DFT results

harmonic transition-state theory on rev-vdW-DF2 run on CH3OH* → CH2OH* + H* on N/Ti-terminated TiN(100) (remark: this method missed its lab check on barriers) finished: log10 of the forward rate constant in s⁻¹ at 200 °C = -3.0, log10 of the forward rate constant in s⁻¹ at 300 °C = -0.4, log10 of the forward rate constant in s⁻¹ at 400 °C = 1.4, log10 of the reverse rate constant in s⁻¹ at 300 °C, per site at unit coverages = 7.7, log10 of the reactive sticking coefficient at 300 °C = -10.8
harmonic transition-state theory on optB88-vdW//rev-vdW-DF2 run on dissociation of adsorbed Cu(CH3N(CH3)CH2C(CH3)O) into Cu* and CH3N(CH3)CH2C(CH3)O* on Cu(111) (remark: the same calculation in rev-vdW-DF2 missed its lab check on barriers; DFT didn't follow the whole path) finished: log10 of the forward rate constant in s⁻¹ at 200 °C = 5.8, log10 of the forward rate constant in s⁻¹ at 300 °C = 7.1, log10 of the forward rate constant in s⁻¹ at 400 °C = 8.0, log10 of the reverse rate constant in s⁻¹ at 300 °C, per site at unit coverages = 12.3
harmonic transition-state theory on r2SCAN+rVV10//rev-vdW-DF2 run on the reaction MoN(CO)2* → Mo(CO)2* + N* on Mo(110) (remark: the same calculation in rev-vdW-DF2 missed its lab check on barriers) finished: log10 of the forward rate constant in s⁻¹ at 200 °C = 5.3, log10 of the forward rate constant in s⁻¹ at 300 °C = 6.6, log10 of the forward rate constant in s⁻¹ at 400 °C = 7.5, log10 of the reverse rate constant in s⁻¹ at 300 °C, per site at unit coverages = 8.2
harmonic transition-state theory on optB88-vdW//rev-vdW-DF2 run on CHCHCHCCHC* dissociation to CCHCHCCHC* + H* at the (111) surface of rhodium (remark: the same calculation in rev-vdW-DF2 missed its lab check on barriers) finished: log10 of the forward rate constant in s⁻¹ at 200 °C = 10.1, log10 of the forward rate constant in s⁻¹ at 300 °C = 10.6, log10 of the forward rate constant in s⁻¹ at 400 °C = 11.0, log10 of the reverse rate constant in s⁻¹ at 300 °C, per site at unit coverages = 7.9
harmonic transition-state theory on r2SCAN+rVV10//rev-vdW-DF2 run on NH2NH* dissociation to NHNH* + H* at the (10-11) surface of ruthenium (remark: the same calculation in rev-vdW-DF2 missed its lab check on barriers) finished: log10 of the forward rate constant in s⁻¹ at 200 °C = 6.3, log10 of the forward rate constant in s⁻¹ at 300 °C = 7.5, log10 of the forward rate constant in s⁻¹ at 400 °C = 8.3, log10 of the reverse rate constant in s⁻¹ at 300 °C, per site at unit coverages = -0.3
harmonic transition-state theory on RPBE//rev-vdW-DF2 run on the reaction TiHCpCl2* + H* → TiCpCl2* + H2* on Al-terminated γ-TiAl(110) (remark: may include the slab's own magnetism; only an estimate, as no saddle converged) finished: log10 k_fwd (s⁻¹ per site, unit coverages) at 200 °C = 2.5, log10 k_fwd (s⁻¹ per site, unit coverages) at 300 °C = 4.3, log10 k_fwd (s⁻¹ per site, unit coverages) at 400 °C = 5.7, log10 of the reverse rate constant in s⁻¹ at 300 °C, per site at unit coverages = 6.0
harmonic transition-state theory on optB88-vdW//rev-vdW-DF2 run on the reaction CH2CHC* + O* → CHCHC* + OH* on Ir(211) (remark: the same calculation in rev-vdW-DF2 missed its lab check on barriers) finished: log10 k_fwd (s⁻¹ per site, unit coverages) at 200 °C = -2.9, log10 k_fwd (s⁻¹ per site, unit coverages) at 300 °C = 0.0, log10 k_fwd (s⁻¹ per site, unit coverages) at 400 °C = 2.1, log10 of the reverse rate constant in s⁻¹ at 300 °C, per site at unit coverages = -2.7
harmonic transition-state theory on rev-vdW-DF2 run on transfer of an N,N'-diisopropylacetamidinato ligand from Al(iPr-amd)(CH3)2* to the Al/Ni-terminated NiAl(110) surface, leaving Al(CH3)2*, iPr-amd: N,N'-diisopropylacetamidinate (remark: this method missed its lab check on barriers) finished: log10 of the forward rate constant in s⁻¹ at 200 °C = 9.4, log10 of the forward rate constant in s⁻¹ at 300 °C = 9.6, log10 of the forward rate constant in s⁻¹ at 400 °C = 9.7, log10 of the reverse rate constant in s⁻¹ at 300 °C, per site at unit coverages = 7.6, log10 of the reactive sticking coefficient at 300 °C = -2.0
harmonic transition-state theory on r2SCAN+rVV10//rev-vdW-DF2 run on surface reaction cyclo[CCHCHCHCH](ads) → cyclo[CCCHCHCH](ads) + H(ads) on CoAl(110) with mixed Al/Co termination (remark: the same calculation in rev-vdW-DF2 missed its lab check on barriers; the slab's lower magnetic state isn't used) finished: log10 of the forward rate constant in s⁻¹ at 200 °C = 11.5, log10 of the forward rate constant in s⁻¹ at 300 °C = 11.8, log10 of the forward rate constant in s⁻¹ at 400 °C = 12.0, log10 of the reverse rate constant in s⁻¹ at 300 °C, per site at unit coverages = 4.6
harmonic transition-state theory on RPBE//rev-vdW-DF2 run on CH3CCH* dissociation to CH3CC* + H* at the (111) surface of nickel finished: log10 of the forward rate constant in s⁻¹ at 200 °C = 3.0, log10 of the forward rate constant in s⁻¹ at 300 °C = 4.9, log10 of the forward rate constant in s⁻¹ at 400 °C = 6.2, log10 of the reverse rate constant in s⁻¹ at 300 °C, per site at unit coverages = 6.7, log10 of the reactive sticking coefficient at 300 °C = 0.0
harmonic transition-state theory on rev-vdW-DF2 run on Langmuir–Hinshelwood reaction between MoNCl2* and H* giving MoNCl* and HCl* on Mo/N-terminated beta-Mo2N(001) (remark: this method missed its lab check on barriers; probably too high; no saddle, and the path may rise further) finished: log10 k_fwd (s⁻¹ per site, unit coverages) at 200 °C = -10.6, log10 k_fwd (s⁻¹ per site, unit coverages) at 300 °C = -6.1, log10 k_fwd (s⁻¹ per site, unit coverages) at 400 °C = -2.9, log10 of the reverse rate constant in s⁻¹ at 300 °C, per site at unit coverages = 8.4
harmonic transition-state theory on optB88-vdW//rev-vdW-DF2 run on the reaction SiH2N(CH3)2* → SiHN(CH3)2* + H* on Si-terminated CoSi2(111) (remark: the same calculation in rev-vdW-DF2 missed its lab check on barriers) finished: log10 of the forward rate constant in s⁻¹ at 200 °C = 6.9, log10 of the forward rate constant in s⁻¹ at 300 °C = 8.0, log10 of the forward rate constant in s⁻¹ at 400 °C = 8.8, log10 of the reverse rate constant in s⁻¹ at 300 °C, per site at unit coverages = 8.5
harmonic transition-state theory on r2SCAN+rVV10//rev-vdW-DF2 run on elementary step SiCl2N(CH3)2* + * → N(CH3)2* + SiCl2* on Si-terminated NbSi2(10-12) (remark: the same calculation in rev-vdW-DF2 missed its lab check on barriers) finished: log10 of the forward rate constant in s⁻¹ at 200 °C = 6.8, log10 of the forward rate constant in s⁻¹ at 300 °C = 8.0, log10 of the forward rate constant in s⁻¹ at 400 °C = 8.9, log10 of the reverse rate constant in s⁻¹ at 300 °C, per site at unit coverages = 9.1
harmonic transition-state theory on rev-vdW-DF2 run on dissociation of adsorbed SiFI2 into SiI2* and F* on Si-terminated t-MoSi2(112) (tetragonal) (remark: this method missed its lab check on barriers; only an estimate, as no saddle converged) finished: log10 of the forward rate constant in s⁻¹ at 200 °C = 7.6, log10 of the forward rate constant in s⁻¹ at 300 °C = 8.5, log10 of the forward rate constant in s⁻¹ at 400 °C = 9.1
harmonic transition-state theory on r2SCAN+rVV10//rev-vdW-DF2 run on reaction Ta(N(CH3)2)3(NH)* → Ta(N(CH3)2)3N* + H* on N-terminated ε-TaN(10-11) (remark: the same calculation in rev-vdW-DF2 missed its lab check on barriers) finished: log10 of the forward rate constant in s⁻¹ at 200 °C = 0.0, log10 of the forward rate constant in s⁻¹ at 300 °C = 2.3, log10 of the forward rate constant in s⁻¹ at 400 °C = 3.9, log10 of the reverse rate constant in s⁻¹ at 300 °C, per site at unit coverages = -6.2
harmonic transition-state theory on RPBE//rev-vdW-DF2 run on formation of HCl* and Si* from SiCl* and H* on the Si-terminated PtSi (011) facet (axis convention b < a < c) finished: log10 k_fwd (s⁻¹ per site, unit coverages) at 200 °C = -6.1, log10 k_fwd (s⁻¹ per site, unit coverages) at 300 °C = -2.7, log10 k_fwd (s⁻¹ per site, unit coverages) at 400 °C = -0.3, log10 of the reverse rate constant in s⁻¹ at 300 °C, per site at unit coverages = 9.6